{"compound": "Ir(hfac) adsorbed on Ir(100)", "system": "hfac: hexafluoroacetylacetonate", "method": "rev-vdW-DF2", "d_min(Ir_ads-Ir_surf) [angstrom]": 2.46, "shortest interfacial C–Ir bond, adsorbate C to surface Ir [angstrom]": 2.14, "shortest interfacial O–Ir bond, adsorbate O to surface Ir [angstrom]": 2.12, "adsorbate Ir–O bond length [angstrom]": 1.94, "longest O–C bond in the adsorbed species [angstrom]": 1.40, "longest C-C bond length in the adsorbate [angstrom]": 1.55}